| formula | system | method | strain energy per atom [meV/atom] | avg. in-plane σ2D (tension > 0) [N/m] |
|---|---|---|---|---|
| WTe2 | sheet, under an in-plane biaxial strain of -0.5% | r2SCAN | 0.687 | -0.564 |